Simulation summary

| compound | space group | case | functional | remark | result |
|---|---|---|---|---|---|
| gas-phase ligand exchange Ni(acac)2 + SiH(CH3)3 → NiH(acac) + Si(CH3)3(OC(CH3)(CHC(CH3)(O))) | - | acac: acetylacetonate | ωB97X-D3(BJ) | a ground state's spin is unsure | Ni–O bond distance (reacting bond, first reactant) 1.93 Å; Ni–O Mayer bond order in the first reactant (reacting bond) 1.03; Hirshfeld charge of Ni in the first reactant 0.42 e |
| a-InZnO (In:Zn = 1:2) | - | Zn atom (bonded to 4 O; 2.46 Å from the defect) at an O vacancy holding two H (charge 0; as two H on metals; the missing O was bonded to 2 In and 1 Zn; nearest metals Zn at 1.8 Å, In at 1.9 Å, In at 2.4 Å, In at 3.1 Å and Zn at 3.6 Å) | r2SCAN | such values missed their lab check; a learned potential made the glass | electric quadrupole interaction constant C_Q(⁶⁷Zn) -18.4 MHz; quadrupole asymmetry parameter η 0.39 |
| the gas-phase dissociation FeCp2 → FeCp + Cp | - | - | CCSD(T)//ωB97X-D3(BJ) | not checked against measurements; some of this molecule's thresholds have a large triples correction; a ground state's spin is unsure | bond dissociation energy (BDE) at 0 K 4.97 eV |
| (Mg, Zr) co-doped layered hexagonal GaN with 16.7% Mg and 16.7% Zr on the cation sites, layers held flat | - | clamped to the wurtzite phase's (0001) plane at -2% biaxial strain, one quasi-random Ga32Mg8Zr8N48 cell | r2SCAN | not checked against measurements | a-axis length 3.227 Å; c-axis length 5.192 Å |
| amorphous Ga2O3 | - | O atom (bonded to 3 Ga; 3.50 Å from the defect) at interstitial H (charge +1; as a hydroxyl; nearest metals Ga at 2.3 Å, Ga at 2.4 Å, Ga at 2.4 Å, Ga at 2.5 Å and Ga at 2.9 Å) | HSE06 on r2SCAN geometries | such values missed their lab check; a learned potential made the glass | ¹⁷O C_Q 6.43 MHz |
| zinc-blende gallium(III) arsenide | - | tantalum on the gallium site (Ta_Ga), charge +1, 1 unpaired electron, no free-carrier scattering, 1e20 defects/cm³ | HSE06 (partly with r2SCAN force constants) + T-matrix and Boltzmann transport | the same calculation in r2SCAN missed its lab check on dopants that give free carriers; the defect's scattering is probably a little low; leaves out scattering by the defect's spin or reorientation; from a small supercell, whose images affect the defect strongly; rough, as its distortion may be an artifact of one k-point; the force constants are rough | average inverse relaxation time for phonon-defect scattering at 0.5 THz 0.11 ns⁻¹; average inverse relaxation time for phonon-defect scattering at 1 THz 2.7 ns⁻¹; average inverse relaxation time for phonon-defect scattering at 1.5 THz 42 ns⁻¹; average inverse relaxation time for phonon-defect scattering at 2 THz 110 ns⁻¹; average inverse relaxation time for phonon-defect scattering at 3 THz 48 ns⁻¹; average inverse relaxation time for phonon-defect scattering at 4 THz 17 ns⁻¹ |
| atomic F adsorbed on Si-terminated Mo3Si(110) precovered with 5.9 F per nm² | - | 1.35 nm² cell | rev-vdW-DF2 | - | shortest F-Si distance (adsorbate F, surface Si) 1.68 Å; shortest F-Mo distance (adsorbate F, surface Mo) 2.44 Å |
| OsAl | #221 | interstitial phosphorus (P_i), most stable site, P next to 2 Al and 4 Os, P taken from P2 gas | r2SCAN | not checked against measurements | solution energy E_sol excluding zero-point energy 2.74 eV; ZPE-corrected solution energy 2.81 eV |
| dinickel silicide | #62 | Co2Si-type structure, axes b < a < c | r2SCAN | - | Bader charge of Ni (on the site beside 5 Si and 8 Ni, the lower of its 2 distinct values) -0.39 e; Bader charge of Ni (on the site beside 5 Si and 8 Ni, the higher of its 2 distinct values) -0.20 e; Bader charge of Si on the site beside 10 Ni 0.59 e |
| reaction IrCl* → Ir* + Cl* on Al/Ir-terminated IrAl(110) precovered with 6.8 Al(CH3) per nm² | - | 1.02 nm² cell | harmonic transition-state theory on optB88-vdW//rev-vdW-DF2 | the same calculation in rev-vdW-DF2 missed its lab check on clean surfaces' barriers; the layer rearranges into a higher form than its reference, and a lower one may exist; an adsorbed state may be short-lived; only an estimate, as no saddle converged | log10 of the reverse rate coefficient in s⁻¹ per surface site at 300 °C, for unit coverages of the reacting species 12.1 |
| the gas-phase reaction Hf(N(CH3)2)3Cp + Si(NH2)4 → Hf(N(CH3)2)2(NH2)Cp + Si(NH2)3(N(CH3)2) | - | second reactant: a molecular model of an amino group; surface modeled: silicon nitride | PBE0-D3(BJ)//ωB97X-D3(BJ) | not checked against measurements; DFT didn't confirm the whole path | singlet TS enthalpy at 298 K with respect to the isolated reactants (step 1 of 2) 0.0 kJ mol⁻¹ |
| 4H-silicon carbide | #186 | lithium on the carbon site (Li_C), 4H polytype, quasi-cubic (k) C site, charge +1, Li relaxed off the site, like an interstitial beside a vacancy, no free-carrier scattering, 1e20 defects/cm³ | HSE06 (partly with r2SCAN force constants) + T-matrix and Boltzmann transport | the same calculation in r2SCAN missed its lab check on dopants that give free carriers; from a small supercell, whose images affect the defect strongly | average phonon-defect scattering rate at 2 THz due to the mass difference only 0.0023 ns⁻¹; average phonon-defect scattering rate at 3 THz due to the mass difference only 0.011 ns⁻¹; average phonon-defect scattering rate at 4 THz due to the mass difference only 0.036 ns⁻¹; average phonon-defect scattering rate at 6 THz due to the mass difference only 0.19 ns⁻¹; average phonon-defect scattering rate at 8 THz due to the mass difference only 0.74 ns⁻¹; average phonon-defect scattering rate at 12 THz due to the mass difference only 1.4 ns⁻¹ |
| Zn4SeS3 | P-43m | interstitial Ti, an ordered alloy | G0W0@r2SCAN + r2SCAN relaxation energies | a lower state may be missing; less sure for a partly filled d or f shell; an unsure finite-size correction; a charge may not be stable; the host's gap may be too narrow; a doubtful quasiparticle; not converged with the cell's size; not checked against measurements | ε(4+/3+) − Ev 0.56 eV |
| wurtzite zinc(II) oxide | #186 | nitrogen–tin defect pair (N_O–Sn_Zn), in its lowest form at each charge | HSE06 | not checked against measurements | relaxation volume for q = +1, EF at the VBM 9.2 Å³; relaxation volume ΔV_rel of the +1 charge state, Fermi energy at the conduction band edge 11.8 Å³; linear strain dependence of the formation energy under in-plane biaxial tension on (001), defect charge +1, Fermi level pinned at the valence band edge -110 meV/%; strain derivative of the defect formation energy for uniaxial stress along [100] (tensile strain positive), charge state +1, EF at the VBM, minimum over defect orientations -32 meV/%; maximum strain derivative of the defect formation energy over orientations, uniaxial tension along [100], charge state +1, Fermi level at the VBM -29 meV/% |
| non-crystalline In–Ga–Zn oxide with [In]:[Ga]:[Zn] = 5:1:6 | - | O atom (neighbours Ga at 1.85 Å (which has 4 O), Zn at 2.10 Å (4 O), Zn at 2.11 Å (4 O), In at 2.48 Å (6 O); 1.64 Å from the defect) at an O vacancy (charge +2; the missing O was bonded to 1 In, 1 Ga and 2 Zn; nearest metals Zn at 1.9 Å, Zn at 2.2 Å, Ga at 2.4 Å, In at 2.6 Å and Zn at 3.1 Å), 1 eV broadening, energy scale calibrated to ZnO's measured peak | r2SCAN with a full core hole | such values missed their lab check; a learned potential made the glass | O K-edge absorption onset at a cross section of 0.25 Mb 531.91 eV; centroid energy of the O K-edge absorption spectrum between 528 and 548 eV 538.18 eV; X-ray absorption peak energy Ep (O K edge, 1st of 3 peaks) 533.6 eV; O K-edge absorption peak energy (2nd of 3 peaks) 535.9 eV; O K-edge XANES peak position (peak 3 of 3) 538.7 eV |
| gaseous Hthd | - | name: 2,2,6,6-tetramethyl-3,5-heptanedione (enol) | binary-encounter-Bethe (BEB) theory on G0W0 levels//ωB97X-D3(BJ) | this method missed its lab check | peak electron-impact total ionization cross section (TICS) 32.8 Å² |
| Cl-Si(111) with one Si-Cl bond on each topmost Si atom | - | one impact of a neutral 25 eV Ar atom, incident along the normal, on a line that passes 1.72 Å from Cl 2.1 Å above the top and 1.72 Å from Si at the top, slab at 0 K, depths below the host's highest atom, negative above it | r2SCAN molecular dynamics | one trajectory, not a mean | kinetic energy (KE) of the bombarding particle after 210.6 fs 2.59 eV |
| reaction Rh(acac)(cod)* + O* → Rh(cod)* + CH3C(O)2CHC(CH3)O* on Rh(100) | - | acac: acetylacetonate, cod: 1,5-cyclooctadiene | harmonic transition-state theory on RPBE//rev-vdW-DF2 | only an estimate, as no saddle converged | log10 of the forward rate constant in s⁻¹ at 200 °C, per site at unit coverages 7.9; log10 of the forward rate constant in s⁻¹ at 300 °C, per site at unit coverages 8.7; log10 of the forward rate constant in s⁻¹ at 400 °C, per site at unit coverages 9.2; log10 of the reverse rate coefficient in s⁻¹ per surface site at 300 °C, for unit coverages of the reacting species 7.1 |
| wurtzite AlN | P63mc | Ca on Al's site next to Zn on Al's site, charge 0, spin 1, about C1 symmetry, nucleus: Al with 4 N at 1.86 to 1.89 Å, 3.99 Å from the atom with the most spin | HSE06 | the isotropic part lacks core polarization | isotropic ²⁷Al HFCC -13.6 MHz; ²⁷Al anisotropic hyperfine constant b (A∥ = a + 2b) 0.33 MHz |
| self-supporting (101)-cut sheet of tetragonal anatase (I41/amd) TiO2 made up of 6 layers of cations | - | 2×1 cell, bare, doped with 2 Sm for Ti and 1 O vacancy per 39 Å² cell, dopants in the middle layers | r2SCAN+rVV10 | not checked against measurements | layer-resolved mean bond-vector change on doping, cation layer 1 from either surface, face-averaged 0.05 Å; layer-resolved mean bond-vector change on doping, cation layer 2 from either surface, face-averaged 0.20 Å; layer-resolved mean bond-vector change on doping, cation layer 3 from either surface, face-averaged 0.54 Å |
| monoclinic hafnia | - | silicon–tungsten defect pair (Si_Hf–W_Hf), net spin 1 μB at charge +3 and 0 μB at charge +2 | r2SCAN | the same atoms are lower as another defect; one charge would lose its carrier to a band; the host also self-traps holes; from an extrapolated curve; such barriers missed their lab check, and real ones can be far lower | classical thermal barrier for hole capture from the 1D configuration-coordinate model, starting charge state +2 0.49 eV; Marcus hole-capture barrier, q = +2 0.49 eV |
| clean silicon (001) 2×1 surface under an equibiaxial in-plane strain of −1.5% | - | neutral S atom on Si's site, 2.29 nm² cell | r2SCAN+rVV10 | its electronic state is in doubt | ⟨d(S–host)⟩, layer 3, under a dimer row 2.37 Å; mean S–host bond length in the fourth atomic layer (between the dimer rows) 2.44 Å; average S–host bond length for S in the sixth atomic layer 2.44 Å |
| amorphous InGaZnO4 cooled from the melt at 270 K/ps | - | O atom (bonded to 1 In, 1 Ga and 2 Zn; 3.08 Å from the defect) at an O vacancy (charge +2; the missing O was bonded to 1 In, 1 Ga and 1 Zn; nearest metals Zn at 1.9 Å, In at 2.2 Å, Zn at 2.5 Å, Ga at 3.1 Å and Zn at 3.4 Å) | r2SCAN | such values missed their lab check; a learned potential made the glass; includes a lasting rearrangement of the glass | ¹⁷O C_Q -2.21 MHz; quadrupole asymmetry parameter η 0.82 |
| amorphous In-Zn oxide (In:Zn = 2:1) | - | O atom (bonded to 1 In and 2 Zn at 1.90 to 2.13 Å), defect-free, quenched sample 3 | LAK on r2SCAN geometries | such values missed their lab check; a learned potential made the glass | ¹⁷O C_Q 3.87 MHz |